Simulation summary

Within r2SCAN, a tellurium divacancy (V(Te)–V(Te)) in cubic cadmium telluride (net charge +2 e) is found to have a Bader charge of Cd (one atom 1.4 Å from the defect's centre) of 0.25 e, a Bader charge of Te (mean over 2 atoms 3.2 Å from the defect's centre) of -0.61 e, a Bader charge of Cd (one atom 4.0 Å from the defect's centre) of 0.44 e, a Bader charge of Cd (mean over 2 atoms 4.4 Å from the defect's centre) of 0.57 e, a Bader charge of Te (mean over 2 atoms 4.7 Å from the defect's centre) of -0.59 e and a Bader charge of Cd (mean over 2 atoms 4.9 Å from the defect's centre) of 0.57 e.
Within HSE06 ΔSCF on r²SCAN+rVV10 geometries, an Al atom (in C2H6Al; bonded to H and C, and to 2 O of the surface) of the adsorbed product of the step O-AlEt2* → O-AlHEt* + CH2=CH2 (earlier: AlEt3 monomer binds at O-H and loses Et as C2H6) on α-cristobalite SiO₂(101) slab with single (Q3) silanols at a coverage of 4.9 nm⁻² (surface coverage 0.61 nm⁻²) (remark: not checked against measurements; the product may have lower forms) is found to have a core-level Al 2p3/2 binding-energy shift (relative to Al bonded to 3 C in gaseous AlEt3) of 0.29 eV.
The etch step *ZrF + HF(g) → *ZrF-F + H (on 1 O), where F is shared with Zr (HF splitting its H-F bond; once the site has reacted with 1 HF) on bare monoclinic ZrO2(-111) (1.33 nm² cell) was studied in HSE06-D3(BJ)//r²SCAN+rVV10 (remark: not checked against measurements; a higher saddle may lie on the way; the saddle covers only a later part of the step; the saddle covers only part of the step), where its reverse barrier equals 0.00 eV.
Within RPBE, a near-interface C dangling bond (top-layer C_Si, three C–C back bonds) in model 4 of polar-face 4H-SiC/SiO₂ (0.9 Å into the 4H-SiC from interface 1, the Si face, (0001), of 4H-SiC against SiO2, total charge 0, reaction: C-Cl + H2O → C-OH + HCl) (remark: one path at one site in one model; an end point may not be fully relaxed; the path dips below its start; not checked against measurements) is found to have an energy of the initial state relative to the neutral passivated site alone and H2O in the gas of 1.17 eV.
The reaction SnH2* → SnH* + H* (decomposition of an adsorbed fragment; the group's H moves to a surface Ge atom that is two bonds from its site) bridging the two atoms of one dimer (Ge and Ge) on clean Si(001)-2×1 apart from a top layer of Ge (lateral cell size 2.36 nm²) was studied in RPBE//r²SCAN+rVV10 (remark: not checked against measurements), where its reaction energy equals -0.45 eV.
one Pb atom on suspended single-layer 1H-MoTe₂ with two vertically aligned Te vacancies, one per face was studied in RPBE on r²SCAN+rVV10 geometries (remark: the same calculation in r2SCAN+rVV10 missed its lab check), where its binding energy (at its deepest site, against the free atom, positive if bound) equals 2.23 eV, its energy relative to the free atom (at the transition state for passing through) equals -0.99 eV, its energy relative to an adatom on the pristine sheet (at its deepest site) equals -1.58 eV and its energy relative to an adatom on the pristine sheet (at the transition state for passing through) equals -0.34 eV.
Within r²SCAN on HSE06 geometries, the yttrium–aluminum complex (Y(Zr)–Al(Zr)) in ordered Hf₀.₅Zr₀.₅O₂ (#7) (polar orthorhombic phase, Hf and Zr in alternate (001) planes, charge -1, spin 1/2, about C1 symmetry, nucleus: Al with 6 O at 1.91 to 2.01 Å, part of the defect, 1.91 Å from the atom with the most spin) (remark: this charge is never the stable one) is found to have a quadrupole coupling eQVzz/h of ²⁷Al of -3.95 MHz and a net spin on the atom (in its Voronoi cell) of -0.010 electrons.
a vacant Zn site near the interface of an amorphous HfO₂ overlayer on amorphous InGaZn₄O₇ (at a depth of 2.2 Å in amorphous InGaZn₄O₇ from interface 1) was studied in TASK (remark: one site in one model; a metastable level in HSE06; the glass itself may hold the carrier; the defect moves or rebonds away from this site; includes a wider rearrangement of the stack; a lower state of another sort isn't counted; the same calculation in HSE06 missed its lab check), where its transition level above valence band of amorphous InGaZn4O7 (+1/0) equals 0.52 eV.
Zn/Ge co-substituted AlN in the layered hexagonal phase, kept flat, with cation-site fractions of 25% and 25%, respectively (zero external stress, random alloy modelled by one Al₂₄Zn₁₂Ge₁₂N₄₈ SQS) was studied in r²SCAN+rVV10, where its mean Bader charge of Al equals 2.52 e, its mean Bader charge of Zn equals 1.16 e, its mean Bader charge of Ge equals 2.11 e and its mean Bader charge of N equals -2.08 e.
As on Zn's site in wurtzite ZnO (P63mc) (charge +1) was studied in HSE06 (partly with r²SCAN force constants) + T-matrix (remark: not checked against measurements; the defect's scattering is probably a little low; a charged defect's resonance can depend on the cell's size), where its lowest resonant phonon-scattering frequency (sharp or broad, from the scattering phase shifts) equals 2.1 THz.
The band of the antisymmetric Si-C stretch of CH3 bonded to Si (mixed with the rock of CH3 bonded to Si; 2 modes per cell) at the reacting site after the step N-H* + SiMe3(NMe2) → N-SiMe3* + HNMe2 on (NH₂ + H)/GaN(101̄0) at full coverage (one NH₂ atop each surface Ga, one H atop each surface N) (A_cell = 1.0 nm²) was studied in r²SCAN+rVV10 (remark: the product may have lower forms), where its harmonic wavenumber of the band's lowest mode equals 672 cm-1 and its harmonic wavenumber of the band's highest mode equals 687 cm-1.
Within r²SCAN+rVV10, sulfur-substituted monoclinic HfO₂, space group P21/c, with S on 6.25% of anion sites (relaxed lattice, Hf₃₂O₆₀S₄ simulation cell) is found to have a mean Born effective charge of Hf of 5.18 e, a mean Born effective charge of O of -2.63 e and a mean Born effective charge of S of -1.98 e.
Within RPBE-D3//r²SCAN+rVV10, aniline adsorbed on bare diamond(100), with symmetric dimers (2×1) (molecular adsorption, coverage 0.99 nm⁻²) (remark: the same calculation in r2SCAN+rVV10 missed its lab check) is found to have an adsorption energy (negative if bound) of -5.27 eV.
An O atom (bonded to 2 In and 2 Zn; 3.35 Å from the defect) at an O vacancy (charge +2; the missing O was bonded to 2 In and 2 Zn; nearest metals Zn at 2.3 Å, In at 2.4 Å, In at 2.4 Å, Zn at 2.7 Å and In at 3.8 Å) in In-Zn-O in the amorphous phase (In:Zn at. ratio 5:1) was studied in HSE06 on r²SCAN geometries (remark: such values missed their lab check; a learned potential made the glass), where its quadrupole coupling C_Q of ¹⁷O equals -2.32 MHz.
Within PBEsol + Landauer transport, the Co-decorated Σ3(112)/[11̄0] STGB in fcc-Ir (substitutional at Ir site, 1.38 solute atoms/nm²) (remark: the same calculation in r2SCAN missed its lab check on pure metals' clean boundaries; what a magnetic solute adds depends strongly on the functional; may not be converged) is found to have a specific resistance of one spin channel alone (spin up) of 1.23 fΩ m² and a specific resistance of one spin channel alone (spin down) of 1.15 fΩ m².
Within r²SCAN+rVV10, the reaction NH3(g) + CH3* → NH2* + CH4(g) (exchange with a surface group; the molecule's H atom bonds to the surface group's C atom, and the rest of the molecule stays on the surface) at a surface In atom on otherwise clean InN(10-10) (a neighbouring N bears H, 1.61 nm² cell) (remark: not checked against measurements; the barrier may be largely the molecule's release from another site) is found to have an activation barrier (from the adsorbed state) of 1.50 eV, a transition-state energy (relative to the separated reactants) of -0.03 eV and a reverse barrier (from an intermediate) of 1.16 eV.